DFT results

We ran r²SCAN on RhY3Si3 (C2/m) and found that its volume is 20.2 Å³/atom.

When Cu4KS3 (P4/mmm) (compare: mixture) is calculated with BEEF-vdW, the formation energy in BEEF-vdW is -0.411 eV per atom, the spread of the formation energy over BEEF-vdW's ensemble is 0.096 eV per atom, the spread of the energy above the mixture of its competing phases is 26 meV per atom and the share of the ensemble in which it lies below the mixture of its competing phases is 9 %.

When BiCuOTe (bismuth copper oxytelluride) (P4/nmm) is calculated with HSE, the theoretical least direct gap is 0.73 eV.

When VCo3Li2O8 (R-3m) is calculated with r2SCAN+U, the density is 4.78 g/cm³ and the energy above competing phases is 63 meV/atom.

We ran r2SCAN+rVV10 on InScRbSe3 (C2/m) and found that its density is 4.40 g/cm³ and its cohesive energy is 4.08 eV/atom.

When Pd2BaB2C (I4/mmm) is calculated with r²SCAN, the density is 7.41 g/cm³, the energy above competing phases is 120 meV/atom, the cohesive energy is 5.38 eV/atom and the states at Fermi level is 0.28 per eV per atom.

When perovskite VTbO3 (Pnma) is calculated with r2SCAN+U, the volume is 11.3 Å³/atom.

When LaWN3 (lanthanum tungsten nitride) (R3c) is calculated with r²SCAN, the formation energy is -1.22 eV/atom.

When KMnCl3 (potassium manganese chloride) (Pnma) is calculated with r²SCAN, the volume is 24.4 Å³/atom.

We ran r2SCAN+rVV10 on TlCl2 (I4/mcm) and found that its bulk modulus is 20 GPa.

When Mn3Ge2 (C2/m) is calculated with r²SCAN, the magnetic moment is 0.00 μB/atom.

We ran r2SCAN+rVV10 on BiKO2 (C2/c) and found that its bulk modulus is 38 GPa.